Simulation summary

1. ordered Si0.5Ge0.5O2 (I41md), (110) facet, 4.3 Å thick film: DFT-PBE (remark: doubtful: it includes the strain energy of another functional's geometry) γ_surf 0.8 J m⁻²
2. beta-Si3N4, (0001) facet, 7.3 Å thick film: PBE+D3(BJ) (remark: doubtful: it includes the strain energy of another functional's geometry) γ_surf 3.1 J m⁻²; vs observed: Si3N4 (phase not stated): mean surface energy = 1.8 J/m² (powder, clean, not oxidised)
3. SnPb2SeTe2 (P-3m1), (10-10) facet, 15.4 Å thick film: PET-OMAD-S (machine-learned potential) γ_surf 0.4 J m⁻²
4. cubic Cs3AlF6, (110) facet, 9.8 Å thick film: DFT-PBEsol γ_surf 0.3 J m⁻²
5. ZrGeO4 (I41/a), (001) surface, 7.9 Å film: WC (remark: doubtful: it includes the strain energy of another functional's geometry) γ_surf 1.2 J m⁻²
6. Ag2NiSn (P4/nmm), (100) surface, 6.3 Å film: DFT-PBE γ_surf 1.0 J m⁻²
7. hexagonal InN, (11-20) facet, 9.0 Å thick film: PET-OMAD-S (machine-learned potential) γ_surf 1.4 J m⁻²
8. InAl2P2As (Imm2), (100) facet, 6.0 Å thick film: DFT-PBEsol γ_surf 0.9 J m⁻²
9. 3R delafossite YCuO2, (11-20) facet, 5.3 Å thick film: MACE-MPA-0 (machine-learned potential) γ_surf 1.0 J m⁻²
10. ilmenite CdSnO3, (11-20) facet, 11.0 Å thick film: DFT-PBEsol γ_surf 1.2 J m⁻²
11. ordered ZnS0.5Se0.5 (Pmc21), (010) facet, 13.7 Å thick film: DFT-PBEsol (remark: doubtful: it includes the strain energy of another functional's geometry) γ_surf 0.5 J m⁻²
12. TaWSi4 (Cmmm), (010) surface, 8.0 Å film: PW91 (remark: doubtful: it includes the strain energy of another functional's geometry) γ_surf 2.1 J m⁻²
13. CuAsN2 (I-42d), (110) facet, 4.8 Å thick film: SCAN (remark: doubtful: it includes the strain energy of another functional's geometry) γ_surf 0.8 J m⁻²
14. CdSnAs2 (R-3m), (11-20) surface, 4.0 Å film: optB88-vdW γ_surf 0.4 J m⁻²
15. ordered Ga0.5Al0.5N (Pmc21), (010) facet, 16.3 Å thick film: DFT-PBEsol γ_surf 1.8 J m⁻²
16. B31 NiSi, (001) facet, 11.2 Å thick film: DFT-PBEsol (remark: doubtful: it includes the strain energy of another functional's geometry) γ_surf 2.1 J m⁻²